First-principles data

| crystal | space group | system | theory | quadrupole coupling eQVzz/h of ²⁷Al [MHz] | net spin on the atom (in its Voronoi cell) [electrons] |
|---|---|---|---|---|---|
| wurtzite aluminum nitride | P63mc | sulfur dopant on a nitrogen site neighboring a hafnium dopant on an aluminum site (S_N–Hf_Al), charge +1, spin 1/2, about Cs symmetry, nucleus: Al with 4 N at 1.86 to 1.96 Å, 2.83 Å from the atom with the most spin | PBEsol on HSE06 geometries | -5.35 | 0.021 |